Compound  Symmetry  System  Method  Remark  Result
m-HfO2  -  nearest-neighbor Lu_{Hf}–Lu_{Hf} pair, charge -1, spin 1/2, about C1 symmetry, nucleus: Hf with 7 O at 2.05 to 2.21 Å, 2.1 Å from the atom with the most spin  HSE06 hybrid DFT  this charge is never the stable one  integrated spin magnetization in the atom's Voronoi volume -0.015 electrons; spin-up minus spin-down s occupation in the atom's PAW sphere -0.001 electrons; PAW-sphere p spin population of the atom -0.001 electrons; integrated d spin density inside the atomic PAW sphere -0.016 electrons
Si2N2O  Cmc21  Co on Si's site, charge 0, spin 5/2, about C1 symmetry, nucleus: Si with 1 O at 1.60 Å and 3 N at 1.72 to 1.73 Å, 3.21 Å from the atom with the most spin  PBEsol on HSE06 geometries  -  integrated spin magnetization in the atom's Voronoi volume 0.018 electrons
diamond-cubic Ge  Fd-3m  C on Ge's site next to a vacancy of Ge, at the measured lattice, charge -3, spin 1/2, about Cs symmetry, nucleus: Ge with 4 Ge at 2.45 to 2.49 Å, 3.54 Å from the atom with the most spin, mean of 2 alike  HSE06 hybrid DFT  -  integrated spin magnetization in the atom's Voronoi volume 0.043 electrons; spin-up minus spin-down s occupation in the atom's PAW sphere 0.005 electrons; PAW-sphere p spin population of the atom 0.025 electrons; integrated d spin density inside the atomic PAW sphere 0.001 electrons
zinc-blende GaP  F-43m  O on P's site next to Zn on Ga's site, charge -1, spin 1/2, about Cs symmetry, nucleus: Ga with 4 P at 2.36 to 2.37 Å, 3.94 Å from the atom with the most spin  r2SCAN on HSE06 geometries  this charge is never the stable one  integrated spin magnetization in the atom's Voronoi volume 0.022 electrons
ordered Hf0.5Zr0.5O2  #7  nearest-neighbor Y_{Zr}–Y_{Zr} pair, polar orthorhombic phase, Hf and Zr in alternate (001) planes, charge -1, spin 1/2, about C1 symmetry, nucleus: Hf with 7 O at 2.09 to 2.25 Å, 2.1 Å from the atom with the most spin  HSE06 hybrid DFT  this charge is never the stable one  integrated spin magnetization in the atom's Voronoi volume -0.011 electrons; spin-up minus spin-down s occupation in the atom's PAW sphere -0.001 electrons; PAW-sphere p spin population of the atom -0.001 electrons; integrated d spin density inside the atomic PAW sphere -0.012 electrons
4H-SiC  P63mc  interstitial Ru, 4H polytype, charge +1, spin 1/2, about Cs symmetry, nucleus: Si with 4 C at 1.88 Å, 3.76 Å from the atom with the most spin  PBEsol on HSE06 geometries  -  integrated spin magnetization in the atom's Voronoi volume 0.025 electrons
GaN  -  nearest-neighbor Mn_{Ga}–Sc_{Ga} pair, charge +2, spin 1, about Cs symmetry, nucleus: Mn with 4 N at 1.78 to 1.81 Å, part of the defect and with the most spin  PBEsol on HSE06 geometries  -  integrated spin magnetization in the atom's Voronoi volume 1.742 electrons
Si  -  nearest-neighbor Bi_{Si}–Zn_{Si} pair, charge 0, spin 1/2, about Cs symmetry, nucleus: Bi with 3 Si at 2.61 to 2.63 Å and 1 Zn at 2.66 Å, part of the defect, 3.82 Å from the atom with the most spin  PBEsol on HSE06 geometries  probably depends on the cell's size  integrated spin magnetization in the atom's Voronoi volume 0.010 electrons